When Ga on Si's site near the interface of amorphous SiO2 on amorphous InGaZnO4 (5.7 Å into the amorphous SiO2 from interface 2, at a site bonded to 4 O) is calculated with HSE06 (remark: one site in one model; this method missed its lab check), the isotropic 17O hyperfine parameter at the most spin-polarized atom in charge state 0 is -56.5 MHz.